crystal  case  theory  remark  ΔE of reaction with adsorbates at infinite separation [eV]
the reaction Al(dmap)Cl2* → Al(dmap)Cl* + Cl* on Al/Ni-terminated NiAl(110)  dmap: 1-dimethylamino-2-propoxide  RPBE//rev-vdW-DF2  this method puts whole depositions too far uphill; an adsorbate has partly split  0.19